DFT results

Within BEEF-vdW on rev-vdW-DF2 geometries, an ordered monolayer of the silanetriol C18H40O3Si (O-H* + R-Si(OH)3 → O-Si(OH)2R* + H2O, R = octadecyl) on β-Si3N4(0001) with 6.0 OH and 6.0 NH per nm² (2 molecules per nm², 1 per cell) (remark: this kind of calculation missed its lab check; such changes were mostly too negative; the silanes aren't cross-linked) is found to have a coating-induced vacuum level shift without band bending of -1.39 eV. Within RPBE-D3//r2SCAN+rVV10, COS on α-cristobalite SiO₂(101) with 4.9 single silanols per nm² (adsorbed as the whole molecule, 0.61 per square nanometre) (remark: the same calculation in r2SCAN+rVV10 missed its lab check) is found to have an electronic adsorption energy ΔE_ads, exothermic negative of -0.26 eV.